Computed values

1. thiospinel FeCr4CuS8, phosphorus substituting for sulfur (next to 3 Cr and 1 Cu), 12.5% P doping: LDA (remark: not the ground state) density of states within about 0.4 eV of the Fermi energy 0.626 states/eV per atom, degree of spin polarisation around EF -12.39 %, total spin moment per cell 13.14 Bohr magnetons, maximum atom-resolved spin moment 2.888 Bohr magnetons
2. W2Mo2Se3Te5 (Pm), Sb substituting for Te (site 3 of 5), 20% Sb: r²SCAN+rVV10 density of states within about 0.4 eV of the Fermi energy 0.350 states/eV per atom
3. rhombohedral ordered LiMg0.5Zn0.5Ag2 (R-3m), neutral magnesium on the lithium site, 32-atom supercell: PBE density of states within about 0.4 eV of the Fermi energy 0.292 states/eV per atom
4. hexagonal Ba3N (P6_3/mcm), yttrium substituting for barium, 1 out of 18: vdW-DF-C09 density of states within about 0.4 eV of the Fermi energy 0.699 states/eV per atom
5. trigonal ordered ZrS1.5Te0.5 (P3m1), antimony substituting for sulfur (site 1 of 3), ε_biaxial = +3%, strain plane (0001) in the ordered-cell basis, doping level 1/12: PBE+D3(BJ) (remark: doubtful: the average over energy may be far from the value at the Fermi level itself, and can even change the other way) density of states within about 0.4 eV of the Fermi energy 0.424 states/eV per atom
6. trigonal ordered Hf0.25Zr0.75N (P-3m1), titanium substituting for zirconium (site 1 of 3), 5.56% Ti doping: PBEsol density of states within about 0.4 eV of the Fermi energy 0.269 states/eV per atom
7. monoclinic ordered Hf0.75Zr0.25Ge0.5Si1.5 (C2): PBEsol density of states within about 0.4 eV of the Fermi energy 0.314 states/eV per atom, enthalpy of mixing ΔH_mix from the C2 end members Hf2GeSi3 and Zr2GeSi3 -0.222 meV per atom
8. Cu5Al (P2/m): r²SCAN density of states within about 0.4 eV of the Fermi energy 0.298 states/eV per atom
9. orthorhombic Ni2CoS4 (Fddd), iron substituting for cobalt, 1 out of 4: r²SCAN (remark: doubtful) density of states within about 0.4 eV of the Fermi energy 0.490 states/eV per atom
10. SnSi2Ge3 (P3m1), Ga substituting for Si (site 2 of 2), 1 in 8: vdW-DF2 density of states within about 0.4 eV of the Fermi energy 0.119 states/eV per atom
11. orthorhombic Ni5PtFeMn (Immm): PBEsol density of states within about 0.4 eV of the Fermi energy 0.863 states/eV per atom, degree of spin polarisation around EF -23.27 %, maximum atom-resolved spin moment 3.144 Bohr magnetons
12. tetragonal NiCoSi4 (P4/mmm), germanium substituting for silicon, 25% Ge doping: AM05 density of states within about 0.4 eV of the Fermi energy 0.208 states/eV per atom